formula & system & theory & remark & ¹⁷O isotropic hyperfine coupling constant [MHz] & smallest-magnitude ¹⁷O A-tensor principal component [MHz] & principal ¹⁷O hyperfine coupling constant of intermediate magnitude [MHz] & ¹⁷O hyperfine principal value (largest in magnitude) [MHz] \\
\hline
low-density a-InGaZnO$_4$ (ρ = 5.53 g/cm³) & O atom (neighbours Ga at 1.88 Å (which has 4 O), Zn at 2.00 Å (4 O), Zn at 2.13 Å (4 O), In at 2.26 Å (4 O); 3.31 Å from the defect) at an O vacancy (charge +1; the missing O was bonded to 2 In and 1 Ga; nearest metals In at 1.9 Å, In at 2.2 Å, Ga at 2.9 Å, Ga at 3.2 Å and Zn at 3.2 Å) & r2SCAN & not checked against measurements; a learned potential made the glass; this form is never the stable one in HSE06 & -48.2 & -36.3 & -36.4 & -72.1 \\